DFT results

Task: estimate the DFT (PBE) result for CoEr₂C₄ (Ibam).
Answer: energy of formation -0.3 eV/atom

Task: estimate the PBE+D3(BJ) result for WMoS₄ (P-6m2).
Answer: volume 17 Å³/atom

Task: estimate the DFT (r2SCAN) result for AlNO4 (P3221).
Answer: energy relative to the P3121 structure 0.00 meV/atom

Q: What does MACE-MPA-0 (machine-learned potential) give for AlTi₃N₄ (R-3m)?
A: The energy of formation is -1.6 eV/atom.